{"formula": "H-covered Ge(111) with one adatom bound to each topmost Ge", "case": "etch step (*Ge)GeH(OH)2 + HCl(g) → *GeH + GeHCl(OH)2(g) (HCl breaking the last Ge-Ge back bond), lateral cell size: 1.25 nm²", "xc": "transition-state theory on r2SCAN+rVV10", "remark": "this method missed its lab check on barriers", "base-10 logarithm of the reaction rate in s⁻¹ per unoccupied site, starting from the gaseous reactant at 1 Torr and 25 °C": -14.9, "base-10 logarithm of the reaction rate in s⁻¹ per unoccupied site, starting from the gaseous reactant at 1 Torr and 250 °C": -7.6, "base-10 logarithm of the reaction rate in s⁻¹ per unoccupied site, starting from the gaseous reactant at 1 Torr and 600 °C": -3.5, "log₁₀ of the surface reaction rate constant k (s⁻¹) from the adsorbed state at 25 °C": -11.3, "log₁₀ of the surface reaction rate constant k (s⁻¹) from the adsorbed state at 250 °C": -1.2, "log₁₀ of the surface reaction rate constant k (s⁻¹) from the adsorbed state at 600 °C": 4.1}